Simulation summary

Q: What does PBEsol give for delta1-MoN?
A: The N(E) within ~0.4 eV of EF is 0.551 states/eV per atom.

Q: What does r2SCAN give for CrNbCN (space group R3m)?
A: The N(E) within ~0.4 eV of EF is 0.206 states/eV per atom, the degree of spin polarisation around EF is -61.90 % and the maximum site-projected spin moment is 2.251 μ_B.